## amorphous SiO2 of ordinary density, built by bond switching, reaction Si-O + HCl → Si-Cl + H-O of one molecule with one Si-O bond, at one 1.62 Å bond picked as typical, with the attacked Si bonded to 4 O, and the leaving O to 2 Si at an angle of 156° to the bond
r2SCAN+rVV10 results
remark: this method missed its lab check on reaction energies; the glass is a bond-switching model; the attacked bond doesn't fully break
free energy of reaction (each gas at 1 bar, 25 °C): 1.81 eV
free energy of reaction (each gas at 1 bar, 400 °C): 2.41 eV
free energy of reaction (each gas at 1 bar, 900 °C): 3.18 eV

## Si-rich a-SiN:H with 13 at.% H (Si52N56H16 model), reaction Si-Si + NH3 → Si-NH2 + H-Si of one molecule with one Si-Si bond, attack at Si bearing 2 N and 2 Si, leaving Si bearing 1 N and 3 Si at 109°, 112° and 126° to the reacting bond, one 2.6 Å bond chosen for low transition-state energy
r2SCAN+rVV10 results
remark: this method missed its lab check on reaction energies; the glass is a bond-switching model
free energy of reaction (each gas at 1 bar, 25 °C): -0.11 eV
free energy of reaction (each gas at 1 bar, 400 °C): 0.53 eV
free energy of reaction (each gas at 1 bar, 900 °C): 1.33 eV

## La2Hf2O7 (amorphous), reaction La-O + HCl → La-Cl + H-O of one molecule with one La-O bond, one bond, 2.41 Å, low-TS and low-product site, attacked La: 6 O, leaving O: 1 Hf, 2 La, at 86° and 117° to the bond
r2SCAN+rVV10 results
remark: this method missed its lab check on reaction energies; a learned potential made the glass; other bonds change too; the search is unsure in glasses with a metal; the molecule falls apart with no barrier; the attacked bond doesn't fully break; the energy may include a settling of the glass
free energy of reaction (each gas at 1 bar, 25 °C): -1.81 eV
free energy of reaction (each gas at 1 bar, 400 °C): -1.24 eV
free energy of reaction (each gas at 1 bar, 900 °C): -0.51 eV